| Formula | Space group | Method | Remark | ΔH_mix relative to InSb (F4̄3m) and GaSb (F4̄3m) [meV per atom] |
|---|---|---|---|---|
| InGa₃Sb₄ | P4̄3m, #215 | DFT (PBEsol) | - | 12.85 |
| CuAu-ordered InGaSb₂ | - | PBE0 | doubtful: it includes the strain energy of another functional's geometry | 18.81 |